First-principles data

PBEsol+DMFT gives the CrRh3 (111) surface in Pm-3m, no. 221 (6.5 Å thick) a theoretical bandgap of 0.00 eV.
r2SCAN predicts that Y6RuRh5 in Cmmm, no. 65 has a density of electronic states g(E) within roughly 0.4 eV on either side of the Fermi level of 0.389 states/eV per atom.
HSE06 gives In substituting for Sb in Sc4CuC2Sb in P-6m2 (1 in 4) a substitutional energy of 0.38 eV.
r2SCAN+SOC predicts that the ScZrTe (101) surface in P4/nmm, no. 129 (10.9 Å thick) (remark: doubtful: it includes the strain energy of another functional's geometry) has a surface energy of 1.50 J m⁻².
PET-OMat-S (machine-learned potential) predicts that the Rb2HgGeSe4 (001) surface in I-42m, no. 121 (10.4 Å thick) has a surface energy of 0.43 J m⁻².
PBEsol gives Sr3IrO6 in P21/c (remark: not the ground state) a theoretical E_gap (HOMO-LUMO) of 0.000 eV.
LAK predicts that an Au substitutional on Si (site 2 of 2) in 4H-silicon carbide (substituted fraction x = 1/16) (remark: doubtful: it includes the strain energy of another functional's geometry) has a substitutional energy of 6.50 eV.
PET-OMat-S (machine-learned potential) predicts that Sn3AsTe2 in C2/m, no. 12 has an average volume per atom of 29.7 A^3/atom.
HSE06 predicts that the La2CuZnSi2 (11-20) surface in P-6m2, no. 187 (4.2 Å thick) (remark: doubtful: it includes the strain energy of another functional's geometry) has a surface energy of 1.23 J m⁻².
r2SCAN+SOC gives a neutral Ag-on-P antisite (site 1 of 3) in Sr2AgCu3P4 in P-4m2 (30-atom cell) a density of electronic states g(E) within roughly 0.4 eV on either side of the Fermi level of 0.303 states/eV per atom.
r2SCAN predicts that Rh2Pt9Au in P4/mmm, no. 123 has an a-axis lattice constant of 3.930 Å and a c of 11.85 Å.
r2SCAN gives neutral Sb on the vanadium site in VPd6Sb in P4/mmm, no. 123 (32 atoms/cell) a spin polarisation in the vicinity of the Fermi level of 32.06 %, a total spin magnetic moment of the cell of 6.397 μB and a largest local magnetic moment (spin contribution) of 2.022 μB.